{"formula": "SbSe₂", "sg": "C2/m", "case": "+3% equibiaxial strain in (001)", "xc": "PET-OMat-S+D3(BJ) (machine-learned potential)", "E(ε) − E(0) [meV per atom]": 7.572, "average in-plane normal stress (+ tensile, − compressive) [GPa]": 1.384}
{"formula": "TiCo₂NiSi₅", "sg": "P3m1", "case": "+1.6% [11-20] uniaxial strain, lateral dimensions fixed", "xc": "MACE-MPA-0 (machine-learned potential)", "E(ε) − E(0) [meV per atom]": 2.725, "uniaxial stress (tension positive) [GPa]": 3.925}
{"formula": "chalcopyrite AgAlS2", "sg": "I-42d", "case": "+1% biaxial strain in the (100) plane", "xc": "PET-OMat-S+D3(BJ) (machine-learned potential)", "E(ε) − E(0) [meV per atom]": 0.761, "average in-plane normal stress (+ tensile, − compressive) [GPa]": 0.578}
{"formula": "C4H8N2O4", "sg": "C2/m", "case": "+1.2% shear strain between [100] and [010]", "xc": "PET-MAD-S 1.6+D3(BJ) (machine-learned potential)", "E(ε) − E(0) [meV per atom]": 0.051, "tangential stress [GPa]": 0.157}
{"formula": "Yb₂Eu₂Bi₂O", "sg": "I4/mmm", "case": "+1.5% equibiaxial strain in (001)", "xc": "MACE-MPA-0 (machine-learned potential)", "E(ε) − E(0) [meV per atom]": 4.673, "average in-plane normal stress (+ tensile, − compressive) [GPa]": 1.729}
{"formula": "HBr phase III", "sg": "Cmc2₁", "case": "+2.4% equibiaxial strain in (001)", "xc": "MACE-MPA-0+D3(BJ) (machine-learned potential)", "remark": "doubtful: it relaxed to a cell whose proportions differ from the given one's by over 8%", "E(ε) − E(0) [meV per atom]": 0.519, "average in-plane normal stress (+ tensile, − compressive) [GPa]": 0.149}
{"formula": "ordered HfTe₀.₂₅Se₀.₇₅", "sg": "C2", "case": "(010) in-plane biaxial strain of +1.6%, no out-of-plane cell relaxation", "xc": "SCAN+rVV10", "E(ε) − E(0) [meV per atom]": 9.929, "average in-plane normal stress (+ tensile, − compressive) [GPa]": 4.783}
{"formula": "CuIr₇", "sg": "Fm-3m", "case": "(001) in-plane biaxial strain of -3%, no out-of-plane cell relaxation", "xc": "CHGNet 0.3.0 (machine-learned potential)", "E(ε) − E(0) [meV per atom]": 63.70, "average in-plane normal stress (+ tensile, − compressive) [GPa]": -25.92}
{"formula": "La₈P₃NS₃", "sg": "R-3m", "case": "-2% equibiaxial strain in (10-10)", "xc": "PET-OMat-S (machine-learned potential)", "E(ε) − E(0) [meV per atom]": 9.258, "average in-plane normal stress (+ tensile, − compressive) [GPa]": -2.591}
{"formula": "In₄Al₂P₅As", "sg": "P3m1", "case": "-0.8% equibiaxial strain in (0001)", "xc": "PET-OMAD-S (machine-learned potential)", "E(ε) − E(0) [meV per atom]": 1.397, "average in-plane normal stress (+ tensile, − compressive) [GPa]": -1.154}
{"formula": "B1 NpS", "case": "(001) in-plane biaxial strain of +2.4%, no out-of-plane cell relaxation", "xc": "SevenNet-0 (machine-learned potential)", "E(ε) − E(0) [meV per atom]": 15.47, "average in-plane normal stress (+ tensile, − compressive) [GPa]": 4.585}
{"formula": "Au₈Ag₃", "sg": "C2/m", "case": "+3% equibiaxial strain in (001)", "xc": "DFT (PBEsol)", "E(ε) − E(0) [meV per atom]": 9.717, "average in-plane normal stress (+ tensile, − compressive) [GPa]": 2.467}
{"formula": "Lu₂SSe₂", "sg": "Immm", "case": "ε_[001] = +2%, uniaxial", "xc": "SevenNet-0 (machine-learned potential)", "E(ε) − E(0) [meV per atom]": 1.306, "uniaxial stress (tension positive) [GPa]": 0.777}
{"formula": "Cu4ZnHgGe2S2Se6", "sg": "Cm", "case": "+3% biaxial strain in the (001) plane", "xc": "DFT (r2SCAN)", "E(ε) − E(0) [meV per atom]": 13.64, "average in-plane normal stress (+ tensile, − compressive) [GPa]": 3.398}
{"formula": "L12 TiAl3", "sg": "Pm-3m", "case": "-1% uniaxial strain along [110]", "xc": "PET-MAD-S 1.6 (machine-learned potential)", "E(ε) − E(0) [meV per atom]": 0.728, "uniaxial stress (tension positive) [GPa]": -1.604}
{"formula": "NpPt", "sg": "Cmcm", "case": "+3% biaxial strain in the (001) plane", "xc": "PET-OMat-S (machine-learned potential)", "E(ε) − E(0) [meV per atom]": 7.480, "average in-plane normal stress (+ tensile, − compressive) [GPa]": 1.970}